DFT results

With HSE06 on r²SCAN geometries, we obtain for the metal with the most spin at an O vacancy (charge +1) in amorphous Ga2O3 (a-Ga2O3) (remark: not checked against measurements; a learned potential made the glass; this method's Ga and In couplings were 30 to 70% too small in two measured radicals; the isotropic part lacks core polarization; such forms are almost never the stable ones; some sites may ionize in a larger cell; some sites aren't minima in HSE06) a mean signed A_iso of ⁶⁹Ga over 36 sites where that is Ga of 2703 MHz, a minimum ⁶⁹Ga A_iso over 36 sites where that is Ga of 991 MHz, a max. A_iso(⁶⁹Ga) of 36 sites where that is Ga of 5423 MHz, a scatter (1σ) of the isotropic ⁶⁹Ga hyperfine coupling over 36 sites where that is Ga of 1079 MHz and an isotropic ⁶⁹Ga hyperfine coupling (mean over the 9 sites where it's bonded to 4 O) of 1918 MHz.